La2MgIn (space group Pmmm) / r²SCAN / mean Bader basin volume (La) 28.9 Å³ / mean Bader basin volume (Mg) 27.7 Å³ / mean Bader basin volume (In) 37.9 Å³
Na4PuO5 (space group I4/m) / r2SCAN+U / mean Bader basin volume (Na) 8.1 Å³ / mean Bader basin volume (Pu) 14.2 Å³ / mean Bader basin volume (O) 16.4 Å³
Y2Si (space group P-62m) / r²SCAN / mean Bader basin volume (Y) 19.6 Å³ / mean Bader basin volume (Si) 37.0 Å³
Ba3YPd2O9 (space group P63/mmc) / r²SCAN / mean Bader basin volume (Ba) 23.1 Å³ / mean Bader basin volume (Y) 11.4 Å³ / mean Bader basin volume (Pd) 10.3 Å³ / mean Bader basin volume (O) 13.2 Å³
LaYS3 (space group P21/m) / r²SCAN / mean Bader basin volume (La) 20.6 Å³ / mean Bader basin volume (Y) 14.5 Å³ / mean Bader basin volume (S) 28.2 Å³
SbCl3F2 (space group I4) / r2SCAN+rVV10 / mean Bader basin volume (Sb) 10.8 Å³ / mean Bader basin volume (Cl) 32.1 Å³ / mean Bader basin volume (F) 15.3 Å³
CuAl (space group Pmma) / r²SCAN / mean Bader basin volume (Cu) 16.8 Å³ / mean Bader basin volume (Al) 9.2 Å³
Cs2GeCl5F (space group I4mm) / r2SCAN+rVV10 / mean Bader basin volume (Cs) 36.0 Å³ / mean Bader basin volume (Ge) 8.2 Å³ / mean Bader basin volume (Cl) 30.0 Å³ / mean Bader basin volume (F) 17.8 Å³